At the r²SCAN level, a Ga atom (bonded to 4 O; 3.83 Å from the defect) at an O vacancy holding one H (charge -1; as H on metal; the missing O was bonded to 1 In, 2 Ga and 1 Zn; nearest metals Ga at 1.6 Å, Ga at 1.8 Å, Zn at 2.5 Å, In at 2.8 Å and Ga at 3.3 Å) in a-InGaZnO (In:Ga:Zn = 2:3:1) (remark: not checked against measurements; a learned potential made the glass; metals trap two of the electrons, and in HSE06 such forms are almost never as stable as charge +1; without the cell's charged background, about 0.2 eV higher per unit of positive charge; with the core hole its sign may differ) shows a Ga 1s XPS binding energy shift (initial-state approximation) referenced to the mean of all Ga sites in the defect-free film of 0.08 eV and a ΔE<sub>B</sub>(Ga 1s, initial state) with respect to the same site in the defect-free cell of -0.22 eV.
According to r²SCAN, a Ga atom (bonded to 4 O; 3.59 Å from the defect) at an O vacancy with one H 2.8 Å away (charge -1; as H on metal; the missing O was bonded to 2 Ga and 1 Zn; the metals nearest to the vacant site are Ga at 1.5 Å, Ga at 1.5 Å, Zn at 2.6 Å, Ga at 3.5 Å and Zn at 3.5 Å) in amorphous Ga-Zn oxide (Ga:Zn = 2:1) (remark: not checked against measurements; a learned potential made the glass; metals trap two of the electrons; without the cell's charged background, about 0.2 eV higher per unit of positive charge; with the core hole its sign may differ) has a Ga 1s XPS binding energy shift (initial-state approximation) referenced to the mean of all Ga sites in the defect-free film of -0.26 eV and a ΔE<sub>B</sub>(Ga 1s, initial state) with respect to the same site in the defect-free cell of 0.12 eV.